TASK run on missing O atom near the interface of SiO2 with 4H-SiC(11-20), 1.7 Å deep in the a-SiO2 layer measured from interface 2, bonded to 2 Si (remark: one site in one model; a metastable level in HSE06; the defect moves or rebonds away from this site; the same calculation in HSE06 missed its lab check) finished: ε(+2/+1) − E_VBM, 4H-SiC = 0.88 eV, ε(+1/0) − E_VBM, 4H-SiC = 0.72 eV